rhombohedral NiRu3Y2 (R-3m, No. 166), (11-20)-plane biaxial strain: +3%, cell clamped out of plane by PBEsol -> density of states within about 0.2 eV of the Fermi level 0.814 states/eV per atom, energy relative to the unstrained cell 30.43 meV/atom, mean in-plane stress, positive in tension 9.337 GPa
Pd3IrPt2Ge3 (Pm), -3% biaxial strain in the (010) plane by PBE -> density of states within about 0.2 eV of the Fermi level 0.287 states/eV per atom